Computed values

K on Sn's site next to a vacancy of O in alpha-SnO (space group P4/nmm) (charge +1, atom: K with 3 O at 2.60 to 2.62 Å, part of the defect) was studied in r2SCAN ΔSCF (remark: such values missed their lab check, which had only other elements), where its K 2p BE shift referenced to the potassium-on-tin defect with charge -1 equals 0.77 eV, its initial-state K 2p binding-energy shift with respect to the K_Sn defect with charge -1 equals 0.75 eV and its K 2p XPS shift due to final-state effects (referenced to potassium substituting for tin in the -1 charge state) equals 0.02 eV.

Within HSE06 ΔSCF on r2SCAN geometries, a defect pair of a potassium interstitial and carbon at the oxygen position (K_i–C_O) in α-quartz SiO2 (charge -1, atom: K with 8 O at 2.49 to 3.01 Å and 1 Si at 3.00 Å, part of the defect) (remark: such values missed their lab check, which had only other elements) is found to have a K 2p XPS chemical shift vs. interstitial K (q = +1) of -1.33 eV.